First-principles data

Crystal & Space group & Case & Functional & Result \\
\hline
MgZr$_3$ & I4/mmm & -0.75% biaxial strain in the (001) plane & HSE06 & calculated band gap 0.00 eV \\
ordered Hf$_{0.5}$Zr$_{0.5}$TaV$_2$Ge$_2$ & I4mm & - & WC & calculated band gap 0.00 eV \\
Tl$_2$SbBi & I-42d & - & LDA & formation energy 0.18 eV/atom \\
Ga$_3$B$_2$As$_5$ & Imm2 & - & HSEsol & volume 18.3 Å³/atom \\
Zr$_2$Rh$_3$Si & R-3m & - & PBEsol & lowest optical phonon at the zone centre (negative if imaginary) 14.48 cm⁻¹ \\
Pb$_4$Mg$_3$Se$_2$Te$_5$ & R3m & - & AK13 & hole mass (harmonic mean over directions) 1.625 m_e \\
ordered CaHgSi$_{0.5}$Ge$_{0.5}$ & P-6m2 & - & PBEsol & density of states within about 0.2 eV of the Fermi level 0.197 states/eV per atom; shear modulus (Hill average) 32.24 GPa; Young's modulus (Hill average) 80.47 GPa; elastic constant C11 132.2 GPa; elastic constant C12 55.83 GPa; elastic constant C13 28.34 GPa \\
K$_2$SbO$_3$F & I4mm & - & r2SCAN & lowest optical phonon at the zone centre (negative if imaginary) 132.7 cm⁻¹; mean electronic relative permittivity 2.995; long-wavelength refractive index (mean over directions) 1.730; birefringence (extraordinary less ordinary index) -0.135 \\